{"formula": "cubic YSb (100) on top of tetragonal InGaP2 (100) [zincblende (110)]", "xc": "r²SCAN+rVV10 with HSE06 band edges", "remark": "this method failed a lab check: a barrier's change between two metals on one substrate", "barrier height Φ_Bn [eV]": 1.02, "barrier height Φ_Bp [eV]": 0.762}
{"formula": "cubic Si (111) with a trigonal CaI2 (0001) overlayer", "xc": "r²SCAN+rVV10", "shortest film–substrate distance [angstrom]": 3.76}